Crystal, Symmetry, System, Method, V/N [Å³/atom]
Ti2VCN2, C2, Imm2 order, GFN1-xTB (tight binding), 9